Compound; Symmetry; measured; Method; Result
Be3B2O6; Cm; -; r2SCAN; theoretical band gap 7.15 eV
SrF2; Pnma; SrF2 (Fm-3m): density = 4.24 g/cm³ (293 K); r2SCAN0; "theoretical least direct gap 10.82 eV; density 4.80 g/cm³; energy above competing phases 31 meV/atom"